Task: estimate the HISS result for an intact Si–O bond near the interface between SiO2 and Si(001) (0.7 Å into the amorphous SiO2 from interface 1, total charge 0, reaction: among the atoms of Si-O + HCl, a step that breaks Cl-H and forms Si-Cl and O-H) (remark: one path at one site in one model; not checked against measurements).
Answer: relative energy of the initial state (zero: separated neutral site and HCl gas molecule) -0.02 eV and final-state energy on the reaction path, measured from the unreacted neutral site and isolated HCl 1.54 eV